AgCl(110) (Fm-3m) on a SrAu<sub>2</sub>O<sub>4</sub>(110) (I4<sub>1</sub>/a) substrate | r2SCAN+rVV10 | work of separation 1.48 J/m² | shortest distance across 2.04 Å | interface dipole 0.0619 eV
Fm-3m Pd(111) on Pm-3m TmIn3(111) | r2SCAN+rVV10 | work of separation 3.52 J/m² | shortest distance across 2.47 Å | contact potential 1.17 eV
Pmc21 ScAlN2(010) [wurtzite (10-10)] on P63/mmc BN(0001) | r2SCAN+rVV10 | work of separation 0.710 J/m² | shortest distance across 1.61 Å | interface dipole -0.278 eV
Fm-3m NaCl(100) on P4/n SrBr2(001) | r2SCAN+rVV10 | work of separation 0.203 J/m² | shortest distance across 2.89 Å | interface dipole -1.01 eV
Cr(110) on V2C(110) (ζ-Fe2N structure) | r2SCAN+rVV10 | work of separation 3.90 J/m² | work of adhesion (at most twice the metal's surface energy) 3.90 J/m² | contact angle 75.8 degrees | spacing 1.75 Å
Fm-3m NaBr(100) on P21/c NdSe2(100) | r2SCAN+rVV10 | work of separation 0.649 J/m² | shortest distance across 2.81 Å | interface dipole -1.47 eV
P63mc AlN(11-20) on Pcca BiGaO3(001), fit 2 | r2SCAN+rVV10 | work of separation 2.58 J/m² | shortest distance across 1.79 Å | interface dipole -0.301 eV
MoO<sub>2</sub>(101) (P4<sub>2</sub>/mnm) on an AgAlTe<sub>2</sub>(101) (I-42d) substrate | r2SCAN+rVV10 (remark: this method failed a lab check: work of separation) | work of separation 0.851 J/m²
Cu<sub>3</sub>Ge(100) (Pmmn) on a Cu(111) (Fm-3m) substrate | r2SCAN+rVV10 | work of separation 2.99 J/m² | shortest distance across 2.54 Å | contact potential -0.0924 eV
Rb<sub>2</sub>Te(111) (Fm-3m) on a SrO<sub>2</sub>(001) (I4/mmm) substrate | r2SCAN+rVV10 | work of separation 0.253 J/m² | shortest distance across 2.74 Å | interface dipole -0.739 eV
BeO(10-10) (P6<sub>3</sub>mc) on a MgF<sub>2</sub>(110) (P4<sub>2</sub>/mnm) substrate, fit 2 | r2SCAN+rVV10 | work of separation 0.621 J/m² | shortest distance across 1.62 Å | interface dipole -0.567 eV
Ca<sub>3</sub>AsN(110) (Pnma) on an Ag<sub>2</sub>GeS<sub>3</sub>(010) (Cmc2<sub>1</sub>) substrate | r2SCAN+rVV10 | work of separation 1.68 J/m² | shortest distance across 1.80 Å | interface dipole -2.05 eV